Calculated properties

* the gas-phase reaction TiCp2Cl2 + H2O → TiCpCl2(OH) + CpH: PBE0-D3(BJ) (remark: not checked against measurements; the barrier from the reactants' complex may be much higher) one-step activation enthalpy at 298 K relative to the separated reactants 85.1 kJ mol⁻¹, single-step activation entropy from isolated reactants at T = 298 K, p = 1 bar -141 J/(mol K)
* the gas-phase reaction Nb(OiPr)5 → NbH(OiPr)4 + Me2CO: PBE0-D3(BJ) (remark: not checked against measurements; the saddle lies below the separated products) ΔH‡_298K for a single step 154.5 kJ mol⁻¹, single-step entropy of the transition state relative to the reactants at 298 K and 1 bar -17 J/(mol K)
* gas-phase reaction SiH3(NEt2) + NH3 → SiH3(NH2) + HNEt2: r2SCAN-D4//PBE0-D3(BJ) (remark: not checked against measurements; the barrier from the reactants' complex may be much higher) one-step activation enthalpy at 298 K relative to the separated reactants 90.2 kJ mol⁻¹
* gas-phase reaction HfCp2Cl2 + Si(NH2)4 → Hf(NHSi(NH2)3)CpCl2 + CpH, second reactant: a molecular model of an amino group; surface modeled: silicon nitride: PBE0-D3(BJ)//ωB97X-D3(BJ) (remark: not checked against measurements; another of the model's groups binds in the highest saddle, which may lie too low) ΔH‡ (298 K, singlet path, vs. separated reactants) 58.4 kJ mol⁻¹
* the gas-phase reaction SiH3(NEt2) → SiH(NEt2) + H2: ωB97M(2)//PBE0-D3(BJ) (remark: the same calculation in ωB97M-V missed its lab check) ΔH‡_298K for a single step 258.9 kJ mol⁻¹
* addition channel of the gas-phase MoO₂F₂ + SiH₄ reaction leading to MoH(O)(SiH₃O)F₂: PW6B95-D3(BJ)//ωB97X-D3(BJ) (remark: not checked against measurements) ΔH‡ (298 K, singlet path, vs. separated reactants) 66.2 kJ mol⁻¹
* the gas-phase reaction SeBr2 + H2O → SeBr(OH) + HBr: CCSD(T)//PBE0-D3(BJ) (remark: not checked against measurements; the barrier from the reactants' complex may be much higher) one-step activation enthalpy at 298 K relative to the separated reactants 100.8 kJ mol⁻¹
* the gas-phase reaction Al(C2H5)2(EtCp) → AlH(C2H5)(EtCp) + C2H4: r2SCAN+rVV10//PBE0-D3(BJ) (remark: the same calculation in ωB97M-V missed its lab check on main-group barriers) activation enthalpy ΔH‡ at 298 K, one step 144.7 kJ mol⁻¹
* gas-phase reaction Mo(NtBu)2(StBu)2 + H2 → Mo(NtBu)2H(StBu) + tBuSH: r2SCAN-D4//PBE0-D3(BJ) (remark: not checked against measurements) one-step activation enthalpy at 298 K relative to the separated reactants 122.9 kJ mol⁻¹
* gas-phase reaction TiCp(OMe)3 + NH3 → Ti(NH2)(OMe)3 + CpH: r2SCAN-D4//PBE0-D3(BJ) (remark: not checked against measurements; the barrier from the reactants' complex may be much higher) one-step activation enthalpy at 298 K relative to the separated reactants 101.6 kJ mol⁻¹
* gas-phase reaction GaBr3 + H2S → GaBr2(SH) + HBr: CCSD(T)//PBE0-D3(BJ) (remark: not checked against measurements; the saddle lies below the separated products; the barrier from the reactants' complex may be much higher) one-step activation enthalpy at 298 K relative to the separated reactants 26.0 kJ mol⁻¹
* protolytic elimination of CH₄ from Si(CH₃)₄ + HCl to form SiCl(CH₃)₃ in the gas phase: PBE0-D3(BJ)//ωB97X-D3(BJ) (remark: the same calculation in ωB97M-V missed its lab check on activation energies) ΔH‡ (298 K, singlet path, vs. separated reactants) 137.8 kJ mol⁻¹
* gas-phase reaction of Ru(CO)₄ with SiH₂Cl₂ giving the oxidative-addition product Ru(SiH₂Cl)Cl(CO)₄: PBE0-D3(BJ)//ωB97X-D3(BJ) (remark: the same calculation in ωB97M-V missed its lab check on activation energies) ΔH‡ (298 K, singlet path, vs. separated reactants) -3.6 kJ mol⁻¹
* gas-phase reaction Rh(MeCp)(cod) + NH3 → Rh(NH2)(cod) + MeCpH, cod: 1,5-cyclooctadiene: PBE0-D3(BJ) (remark: not checked against measurements; the saddle lies below the separated products; the barrier from the reactants' complex may be much higher) one-step activation enthalpy at 298 K relative to the separated reactants 139.7 kJ mol⁻¹, single-step activation entropy from isolated reactants at T = 298 K, p = 1 bar -157 J/(mol K)
* gas-phase abstraction TiCpCl3 + SiH3 → TiCpCl2 + SiH3Cl: ωB97M-V//ωB97X-D3(BJ) (remark: this method missed its lab check on activation energies) 298 K activation enthalpy for the doublet channel measured from the separated-reactant asymptote 2.0 kJ mol⁻¹
* the gas-phase reaction Mo(CH2CHCH2)4 → Mo(CH2CHCH2)2 + CH2CHCH2CH2CHCH2: RPBE//PBE0-D3(BJ) (remark: the same calculation in ωB97M-V missed its lab check on main-group barriers; the products need a change of spin) activation enthalpy ΔH‡ at 298 K, one step 117.7 kJ mol⁻¹
* gas-phase reaction As(OtBu)3 → As(OH)(OtBu)2 + Me2C=CH2: CCSD(T)//PBE0-D3(BJ) (remark: not checked against measurements) ΔH‡_298K for a single step 225.4 kJ mol⁻¹
* the gas-phase oxidative addition Ru(acac)2(CO) + HCl → RuH(acac)2Cl(CO), acac: acetylacetonate: PBE0-D3(BJ)//ωB97X-D3(BJ) (remark: the same calculation in ωB97M-V missed its lab check on activation energies) ΔH‡ (298 K, singlet path, vs. separated reactants) 45.8 kJ mol⁻¹
* gas-phase reaction AsBr3 + NH3 → AsBr2(NH2) + HBr: PBE0-D3(BJ) (remark: not checked against measurements; the saddle lies below the separated products; the barrier from the reactants' complex may be much higher) one-step activation enthalpy at 298 K relative to the separated reactants 31.0 kJ mol⁻¹, single-step activation entropy from isolated reactants at T = 298 K, p = 1 bar -140 J/(mol K)
* gas-phase reaction MoO2Br2 + SiF(OSiH3)3 → MoO(OSi(OSiH3)3)Br2F, second reactant: a molecular model of a fluoride; surface modeled: silica: r2SCAN-D4//ωB97X-D3(BJ) (remark: not checked against measurements; part of the path wasn't followed, so the barrier may be higher) ΔH‡ (298 K, singlet path, vs. separated reactants) 72.8 kJ mol⁻¹
* gas-phase reaction Zn(NiPr2)2 → Zn(NHiPr)(NiPr2) + propene: PBE0-D3(BJ) (remark: not checked against measurements) ΔH‡_298K for a single step 249.9 kJ mol⁻¹, single-step entropy of the transition state relative to the reactants at 298 K and 1 bar 5 J/(mol K)
* gas-phase reaction MoOF4 + H2 → Mo(O)HF3 + HF: ωB97M-V//PBE0-D3(BJ) (remark: not checked against measurements) one-step activation enthalpy at 298 K relative to the separated reactants 166.9 kJ mol⁻¹, Gibbs free energy of activation at 298 K and 1 bar (one step, relative to separated reactants) 200 kJ mol⁻¹, Gibbs free energy of activation at 500 K and 1 bar (one step, relative to separated reactants) 223 kJ mol⁻¹, Gibbs free energy of activation at 700 K and 1 bar (one step, relative to separated reactants) 247 kJ mol⁻¹
* gas-phase reaction HfCp(NMe2)3 + NH3 → Hf(NH2)(NMe2)3 + CpH: r2SCAN-D4//PBE0-D3(BJ) (remark: not checked against measurements; the barrier from the reactants' complex may be much higher) one-step activation enthalpy at 298 K relative to the separated reactants 102.1 kJ mol⁻¹
* gas-phase reaction InMe2(NHEt) → InHMe2 + HN=CHMe: r2SCAN-D4//PBE0-D3(BJ) (remark: not checked against measurements) ΔH‡_298K for a single step 110.7 kJ mol⁻¹
* gas-phase reaction Ti(C5Me5)(OiPr)3 → Ti(C5Me5)(OH)(OiPr)2 + propene: PBE0-D3(BJ) (remark: not checked against measurements) ΔH‡_298K for a single step 245.4 kJ mol⁻¹, single-step entropy of the transition state relative to the reactants at 298 K and 1 bar -5 J/(mol K)
* gas-phase reaction Al(EtCp)(CH3)2 → AlH(CH3)2 + cyclo[C(CHCH3)CHCHCHCH]: PBE0-D3(BJ) (remark: the same calculation in ωB97M-V missed its lab check on main-group barriers; the saddle lies below the separated products; a bond opens before this saddle, over an unknown barrier) activation enthalpy ΔH‡ at 298 K, one step 163.3 kJ mol⁻¹, entropy change on activation at 298 K and 1 bar, one step -12 J/(mol K)
* gas-phase reaction AlMe2(OiPr) + HF → AlMeF(OiPr) + CH4: ωB97M(2)//PBE0-D3(BJ) (remark: not checked against measurements; the reactants first form a complex; the barrier from the reactants' complex may be much higher) one-step activation enthalpy at 298 K relative to the separated reactants -14.6 kJ mol⁻¹
* gas-phase reaction CH3NCHC(CH2)OH → CH3NCHCCH + H2O: r2SCAN+rVV10//PBE0-D3(BJ) (remark: the same calculation in ωB97M-V missed its lab check on main-group barriers) activation enthalpy ΔH‡ at 298 K, one step 337.0 kJ mol⁻¹
* gas-phase reaction SiH2Me2 + HF → SiH2MeF + CH4: PBE0-D3(BJ) (remark: not checked against measurements; the barrier from the reactants' complex may be much higher) one-step activation enthalpy at 298 K relative to the separated reactants 134.3 kJ mol⁻¹, single-step activation entropy from isolated reactants at T = 298 K, p = 1 bar -134 J/(mol K)
* the gas-phase reaction WF6 + SiH(NH2)3 → WHF5 + SiF(NH2)3, second reactant: a molecular model of a hydride on nitride; surface modeled: silicon nitride: PBE0-D3(BJ)//ωB97X-D3(BJ) (remark: not checked against measurements; part of the path wasn't followed, so the barrier may be higher) ΔH‡ (298 K, singlet path, vs. separated reactants) 45.6 kJ mol⁻¹
* gas-phase reaction Sn(NEtMe)4 + NH3 → Sn(NH2)(NEtMe)3 + HNEtMe: ωB97M-V//PBE0-D3(BJ) (remark: not checked against measurements; the barrier from the reactants' complex may be much higher) one-step activation enthalpy at 298 K relative to the separated reactants 38.7 kJ mol⁻¹, Gibbs free energy of activation at 298 K and 1 bar (one step, relative to separated reactants) 90 kJ mol⁻¹, Gibbs free energy of activation at 500 K and 1 bar (one step, relative to separated reactants) 124 kJ mol⁻¹, Gibbs free energy of activation at 700 K and 1 bar (one step, relative to separated reactants) 157 kJ mol⁻¹
* gas-phase reaction Ru(CH2CHCH2)2(cod) → Ru(cod) + CH2CHCH2CH2CHCH2, cod: 1,5-cyclooctadiene: ωB97M(2)//PBE0-D3(BJ) (remark: the same calculation in ωB97M-V missed its lab check on main-group barriers; the saddle lies below the separated products) activation enthalpy ΔH‡ at 298 K, one step 249.3 kJ mol⁻¹